DFT results

Compound, Symmetry, System, measured, Method, Result
copper tungsten molybdenum oxide Cu₂WMoO₈, C2/m, -, -, hybrid DFT (HSE06), theoretical energy gap 3.37 eV
LaIn3, Pm-3m, -, -, DFT (r2SCAN), volume per atom 27.1 Å³/atom
lanthanum cobalt nickel silicide LaCo₈NiSi₄, I4/mcm, -, -, DFT (r2SCAN), formation energy -0.41 eV per atom
iron osmium oxide FeOsO₄, C2/m, -, -, DFT (r2SCAN), mass per unit volume 8.17 g/cm^3; crystal binding energy relative to isolated atoms 5.37 eV per atom
manganese iron arsenide MnFe₄As₄, I4/m, -, -, DFT (r2SCAN), mass per unit volume 7.19 g/cm^3; ΔE vs. competing phases 49 meV per atom; crystal binding energy relative to isolated atoms 3.83 eV per atom; DOS(EF) 0.46 per eV per atom
ZnInAl₂AsSe₄, C2, -, -, r²SCAN+rVV10, net magnetic moment μ 0.00 Bohr magnetons per atom
GeNb₂Te₄(001), C2/m, -, -, r²SCAN+rVV10, surface energy σ 0.20 J/m²
Zr₂O₃Te, Pcca, -, -, hybrid DFT (HSE06), theoretical energy gap 1.49 eV
BaUO4, Pbcm, -, "density 7.56 g/cm³ (orthorhombic, 298 K)", r²SCAN+rVV10, mass per unit volume 7.60 g/cm^3; ΔE vs. competing phases -73 meV per atom; crystal binding energy relative to isolated atoms 6.75 eV per atom
intermetallic NiPb₂Bi₂(001), P4bm, no spin, -, DFT (r2SCAN), surface energy σ 0.22 J/m²
Cs3Mg2ZnSb3, Pmmn, -, -, HSE06+D3, theoretical direct band gap 0.91 eV; theoretical E_gap with SO coupling 0.57 eV; mass per unit volume 4.98 g/cm^3; ΔE vs. competing phases 2 meV per atom
CoAl32N31, P-43m, -, -, DFT (r2SCAN), mass per unit volume 3.31 g/cm^3; ΔE vs. competing phases 136 meV per atom; crystal binding energy relative to isolated atoms 5.65 eV per atom
intermetallic HfTiW₄(211), F4̄3m, -, -, DFT (r2SCAN), surface energy σ 3.30 J/m²
intermetallic SrCaPd, Pnma, -, -, DFT (r2SCAN), net magnetic moment μ 0.00 Bohr magnetons per atom
lead titanium tin fluoride PbTi₇Sn₈F₄₈, Fm3̄m, -, -, DFT (r2SCAN), formation energy -3.04 eV per atom
BaTi5O11, P21/c, -, -, hybrid DFT (HSE06), net magnetic moment μ 0.00 Bohr magnetons per atom
sodium copper niobium sulfide NaCuNb₂S₄, P2₁/m, -, -, DFT (r2SCAN), theoretical direct band gap 0.59 eV
intermetallic PtZn₃, Pm3̄n, -, -, DFT (r2SCAN), formation energy -0.43 eV per atom
Cs3Ta18W12Sn2Sb4, C2/m, -, -, r²SCAN+rVV10, mass per unit volume 13.16 g/cm^3; ΔE vs. competing phases 78 meV per atom; crystal binding energy relative to isolated atoms 7.08 eV per atom; DOS(EF) 0.61 per eV per atom
intermetallic Co₇OsPt₂₄, Pm3̄m, -, -, DFT (r2SCAN), mass per unit volume 18.82 g/cm^3; ΔE vs. competing phases 14 meV per atom; crystal binding energy relative to isolated atoms 5.65 eV per atom; DOS(EF) 0.74 per eV per atom
calcium indium sulfide, R3̄m, -, -, HSE06+D3, net magnetic moment μ 0.00 Bohr magnetons per atom
Ga₃AsS₃, Pc, -, -, "the study of doping limits (r²SCAN+rVV10, against HSE06's band edges)", "VBM-referenced Fermi energy at the hole-doping limit 0.77 eV; n-type doping limit below the CBM 0.57 eV; lower of the two doping limits, each measured into the gap from its band edge 0.57 eV"
intermetallic NbAg(110), P4/nmm, -, -, DFT (r2SCAN), surface energy σ 1.73 J/m²
Magnéli phase Ti₇O₁₃(103), -, -, -, r²SCAN+U, adsorption energy of H₂O at a cation site -1.62 eV; adsorption energy of NH₃ at a cation site -1.66 eV; H₂O adsorption energy minus NH₃ adsorption energy on a metal/metalloid cation 0.04 eV